DFT results

According to r2SCAN meta-GGA, an O atom (bonded to 2 In and 1 Ga; to 2 In, 1 Ga and 1 Zn without the defect; 2.23 Å from the defect) at an O vacancy holding two H (charge 0; as two H on metals; the missing O was bonded to 2 In, 1 Ga and 1 Zn; nearest metals Zn at 1.9 Å, In at 2.2 Å, Ga at 2.3 Å, In at 2.6 Å and Zn at 3.1 Å) in amorphous 2:1:2 indium-gallium-zinc oxide (remark: such values missed their lab check; a learned potential made the glass; includes a lasting rearrangement of the glass) has a nuclear quadrupole coupling constant C_Q of ¹⁷O of 5.01 MHz and an EFG asymmetry parameter η of 0.21.
At the r2SCAN meta-GGA level, the fcc rhodium (111) junction containing 3.6 nitrogen atoms per square nanometre at the interface (bottom-up layer sequence, 0° between close-packed rows, leads aligned with one another) (remark: an idealized interface) shows a mean net Bader charge on interlayer N of -0.90 e and a d_min(N-Rh) of 2.01 Å.
At the HSE06 hybrid DFT level, Si-site N in zinc-blende Si0.5Ge0.5 (atomically ordered alloy, global-minimum geometry for each charge state q) (remark: not checked against measurements) shows a one third of the trace of the isotropic elastic dipole tensor, Tr(P)/3, in the +1 charge state with the Fermi energy at the valence-band edge (positive if the defect expands the lattice) of -11.5 eV.
According to rev-vdW-DF2//r2SCAN+rVV10, the reaction Zn* + NbCl5(g) → [1 Nb in Zn's place, with 3 Cl adsorbed]* + ZnCl2(g) at a top Zn atom (originally bonded to 3 O) on clean w-ZnO(10-10) (in-plane supercell area: 1.34 nm2) (remark: not checked against measurements) has a conversion-step reaction energy (negative = exothermic) of -3.65 eV.